Simulation summary

With r2SCAN, we obtain for the (100) surface of Pt2Al (Pnma) (ending in Al over Pt) a shift of the outer Al atoms toward the vacuum, relative to the slab midplane of -0.29 angstrom.
With r2SCAN with HSE06 band edges, we obtain for V_F in Ca4Si2O7F2 (P21/c) (Wyckoff 4e, x = 0.43, y = 0.51, z = 0.6) (remark: further charges may be stable) a spectral width of the emission at T = 300 K (h⁺ capture, initial q = 0) of 0.72 eV.
With r2SCAN with HSE06 band edges, we obtain for Be on B's site in LaB3O6 (C2/c) (site 4e at 0 0.78 0.25) (remark: further charges may be stable) an unpaired electron count at charge 0 of 1 and an unpaired electron count at charge -1 of 0.00.
With r2SCAN, we obtain for the FeGa4Al(101) surface (I4/mcm) (outermost layer a half layer of Ga2Al, subsurface Ga, Fe, Ga, Ga2Al and Ga) a vacuum work function of 4.37 eV.